First-principles data

rev-vdW-DF2//r²SCAN+rVV10 predicts that the reaction Ti(NMe2)4 → Ti(NMe2)3* + NMe2* (dissociative adsorption) on clean Co(0001) (cell cross-section 0.84 nm² parallel to the surface) (remark: not checked against measurements) has an adsorption energy before reaction (negative if bound) of -1.77 eV, an energy of the product relative to the separated reactants of -1.68 eV and a product energy referenced to the separated reactants, at the energetically preferred site found of -1.83 eV.
RPBE//r²SCAN+rVV10 predicts that the reaction O-SiH2Me* + H2O → O-SiHMe(OH)* + H2 (co-reactant's ligand exchange; following O-H* + SiH3Me → O-SiH2Me* + H2; the grafted Si is bonded to one O of the surface) on α-cristobalite SiO₂(101) at a hydroxyl coverage of 4.9 nm⁻² (one OH per silanol Si) (calculated in a cell of 1.63 square nanometers) (remark: not checked against measurements) has a reactant adsorption energy (negative if bound) of -0.28 eV, a net energy change from isolated reactants to isolated products of -1.06 eV, an energy of reaction with all products still adsorbed, relative to the isolated reactants of -1.05 eV and an energy cost of releasing the product molecule from the surface into the gas phase of -0.01 eV.
HSE06-D3(BJ)//r²SCAN+rVV10 predicts that the reaction O-ZnCl* + H2O → O-Zn(OH)* + HCl (co-reactant's ligand exchange; following O-H* + ZnCl2 → O-ZnCl* + HCl; the grafted Zn is bonded to one O and one OH of the surface) on hydroxylated wurtzite ZnO(0001), with 5.6 bridging OH per nm² (calculated in a cell of 1.08 square nanometers) (remark: not checked against measurements; includes a rearrangement of the surface; the polar slab has an unscreened field; the reference surface relaxed to a lower form; the surface rearranged as it relaxed) has a reactant adsorption energy (negative if bound) of -1.46 eV.
HSE06-D3(BJ)//r²SCAN+rVV10 predicts that the etch step (*Ge)2(*GeBr)GeBr + NH3(g) → (*Ge)2(*GeBr)Ge(NH2) + HBr(g) (NH3 replacing Br) on (2×1)-reconstructed Ge(100) surface with each dimer atom capped by a single Br (computational cell spanning 1.28 nm² in the surface plane) (remark: not checked against measurements) has a reactant adsorption energy (negative if bound) of -0.22 eV, a net energy change from isolated reactants to isolated products of 0.88 eV, a reaction energy ΔE_r (free reactants to adsorbed products, desorption excluded) of 0.62 eV and an energy required to desorb the volatile reaction product of 0.26 eV.